compound  case  theory  remark  result
an interstitial N2 molecule in amorphous In-Ga-Zn oxide (In:Ga:Zn = 1:1:4)  mean over sites beside voids  DD-PBE0  a learned potential made the glass; not checked against measurements; a lower hop is often missed; one hop doesn't show how mobile it is  smallest site-to-site hopping barrier of N2 (one hop, charge 0) 1.78 eV
Cl on O's site in amorphous In-Ga-Zn oxide (In:Ga:Zn = 2:1:1)  mean over sites  r2SCAN  a learned potential made the glass; not checked against measurements; a lower hop is often missed; one hop doesn't show how mobile it is  lowest Cl hopping barrier, q = +1 1.76 eV
interstitial hydrogen in amorphous indium aluminum zinc oxide (In:Al:Zn = 3:1:2)  averaged over 6 sites with the hydroxyl O coordinated by 2 In and 1 Zn  HSE06  a learned potential made the glass; not checked against measurements  lowest single-hop barrier for proton transfer to another O, charge +1 0.64 eV
interstitial Cl in amorphous In-Ga oxide (In:Ga = 1:1)  mean over sites  HISS  a learned potential made the glass; not checked against measurements; a lower hop is often missed; one hop doesn't show how mobile it is  lowest Cl hopping barrier, q = -1 1.55 eV
interstitial O in amorphous Ga-Zn oxide (Ga:Zn = 1:1)  mean over sites  HSE06 (relaxed in HSE06)  a learned potential made the glass; not checked against measurements; a lower hop is often missed  lowest single-hop barrier (charge -2, the spare oxide ion moves on) 0.85 eV
H interstitial in amorphous In-Ta-O (In:Ta = 5:1)  mean over 6 sites with 3 In around the hydroxyl's O  HSE06  a learned potential made the glass; not checked against measurements  lowest single-hop barrier for proton transfer to another O, charge +1 0.60 eV
substitutional F at the O site in low-density amorphous InGaZnO4 (ρ = 4.75 g/cm³)  site-averaged value  HSE06  a learned potential made the glass; not checked against measurements; a lower hop is often missed; one hop doesn't show how mobile it is  lowest F hopping barrier, q = +1 1.63 eV
oxygen vacancy in amorphous In–Zn–O (In:Zn = 1:2)  average over 9 sites, each O site surrounded by 2 In + 2 Zn  HSE06  a learned potential made the glass; not checked against measurements  lowest single-step vacancy migration energy, charge state +2 0.50 eV